DFT results

When Li₇BiS₂ in I4/mmm, no. 139 is calculated with r²SCAN+rVV10, the B0 is 37 GPa. When ordered Cs₀.₅Na₀.₅Se (010) in Pmc2₁, no. 26 is calculated with r²SCAN+rVV10, the VBM depth below vacuum (semi-local functional) is 2.74 eV and the electron affinity χ from a semilocal functional is 1.32 eV. When K8Ba8Nb8TeS31 in P1 is calculated with HSEsol, the E_f is -1.57 eV/atom. When Sc₄Bi₃Te (010) in Cmmm, no. 65 is calculated with DFT (r2SCAN) (remark: on the Sc2BiTe side of (010), next to Bi and Sc, at a higher saddle than the lowest, with the bond at 1.36 Å), the r2SCAN TS energy for N₂ dissociation relative to the gas-phase molecule and clean surface is 1.850 eV.